We ran ωB97X-D3(BJ) on gaseous GeF(OH)3⁻ (doublet, anion of: fluorotrihydroxygermane) and found that its lowest Hirshfeld fragment spin population of a hydroxo (OH) ligand is 0.05 and its max Hirshfeld ρ_spin (one OH ligand) is 0.16. When gaseous PtO(OH)2⁻ (doublet, anion of: dihydroxooxoplatinum) is calculated with ωB97X-D3(BJ), the lowest Hirshfeld fragment spin population of a hydroxo (OH) ligand is 0.02 and the max Hirshfeld ρ_spin (one OH ligand) is 0.03. We ran ωB97X-D3(BJ) on gaseous SnF(OH)3⁻ (doublet, anion of: fluorotrihydroxotin) and found that its lowest Hirshfeld fragment spin population of a hydroxo (OH) ligand is 0.04 and its max Hirshfeld ρ_spin (one OH ligand) is 0.16. When gaseous ZrCl(OH)3⁺ (doublet, cation of: chlorotrihydroxozirconium) is calculated with ωB97X-D3(BJ) (remark: a structure keeps a stray imaginary mode), the lowest Hirshfeld fragment spin population of a hydroxo (OH) ligand is 0.00 and the max Hirshfeld ρ_spin (one OH ligand) is 0.41.